formula & symmetry & method & result \\
\hline
Ti₆Ga₃Al & P2₁/m & r2SCAN & resistivity times mean free path along worst axis 49.6 ×10⁻¹⁶ Ω m²; spin polarisation of current 18 % \\
Sc₂Co₁₂P₇ & P-6 & r2SCAN & resistivity times mean free path along worst axis 77.9 ×10⁻¹⁶ Ω m²; spin polarisation of current 35 % \\
YNiGe & Pnma & r2SCAN & resistivity times mean free path along worst axis 22.8 ×10⁻¹⁶ Ω m² \\
Ti₂FeB₂ & Cmmm & r2SCAN & resistivity times mean free path along worst axis 31.3 ×10⁻¹⁶ Ω m² \\
Ti₂Ta₆V & C2/m & r2SCAN & resistivity times mean free path along worst axis 12.4 ×10⁻¹⁶ Ω m² \\
Y4PtSe2S & P2/m & r2SCAN & resistivity times mean free path along worst axis 31.3 ×10⁻¹⁶ Ω m² \\
BaSr₃Mg₈ & R3m & r2SCAN & resistivity times mean free path along worst axis 20.7 ×10⁻¹⁶ Ω m² \\
Sc₃Hf₄N₈ & C2/m & r2SCAN & resistivity times mean free path along worst axis 30.1 ×10⁻¹⁶ Ω m² \\
CeCo₁₂B₆ & R-3m & r2SCAN & resistivity times mean free path along worst axis 24.6 ×10⁻¹⁶ Ω m²; spin polarisation of current 70 % \\
Rh2ZnSn2 & P4/mbm & r2SCAN & resistivity times mean free path along worst axis 27.2 ×10⁻¹⁶ Ω m² \\
Ba₃Ir₄Si₁₆ & I4/mmm & r2SCAN & resistivity times mean free path along worst axis 22.2 ×10⁻¹⁶ Ω m² \\
Ba₂SrAg₃ & P4/mmm & r2SCAN & resistivity times mean free path along worst axis 17.5 ×10⁻¹⁶ Ω m² \\